Computed values

Task: estimate the DFT-PBE result for In2AlN3 (space group #164) (-2.4% [11-20] uniaxial strain).
Answer: effective mass of electrons 0.14 mₑ

Q: What does mBJ give for GeSiS2Se2 (space group #5)?
A: The effective mass of electrons is 0.55 mₑ.

Q: What does DFT-PBEsol give for SnSi3O8 (space group #12) (pressure: 3 GPa)?
A: The effective mass of electrons is 0.38 mₑ.

Task: estimate the DFT (LDA) result for Si2CO6 (space group C2).
Answer: effective mass of electrons 0.78 mₑ

Task: estimate the rev-vdW-DF2 result for Sn7GeO8 (space group #8).
Answer: effective mass of electrons 0.33 mₑ

Q: What does LDA+U give for Pb2TiHfO6 (space group #123) (pressure: 4 GPa) (remark: doubtful)?
A: The effective mass of electrons is 0.78 mₑ.

Task: estimate the WC result for SnGe5N8 (space group #216).
Answer: effective mass of electrons 0.14 mₑ

Task: estimate the DFT-PBEsol result for Li2ZnSnSe4 (space group #82) (under biaxial strain of +2% in the (001) plane).
Answer: effective mass of electrons 0.24 mₑ

Task: estimate the DFT-PBE result for InAlO3 (space group R32).
Answer: effective mass of electrons 0.27 mₑ

Task: estimate the revPBE result for PbMgFeH6 (space group #216) (pressure: 8 GPa).
Answer: effective mass of electrons 0.81 mₑ

Q: What does DFT-PBE give for ZrTiS4 (space group #125) (remark: doubtful: the gap is so narrow that the bands may be inverted)?
A: The effective mass of electrons is 0.77 mₑ.

When unstrained SiC (zincblende, F-43m) is measured, the electron mass is 0.31 m_e.
Q: What does DFT-r2SCAN give for 3C-SiC (space group F-43m) (+2.4% shear strain between [001] and [110]) (remark: doubtful)?
A: The effective mass of electrons is 0.29 mₑ.

Task: estimate the r2SCAN+rVV10 result for SnMgS2 (space group #99).
Answer: effective mass of electrons 0.39 mₑ

Task: estimate the DFT (LDA) result for buetschliite (K2CaC2O6) (under biaxial strain of -1% in the (0001) plane).
Answer: effective mass of electrons 0.96 mₑ

Task: estimate the DFT-PBEsol result for Zn3S2Te (space group #156) (remark: doubtful: the gap is so narrow that the bands may be inverted).
Answer: effective mass of electrons 0.11 mₑ

Q: What does DFT-PBE give for magnesium titanate (space group #160)?
A: The effective mass of electrons is 0.45 mₑ.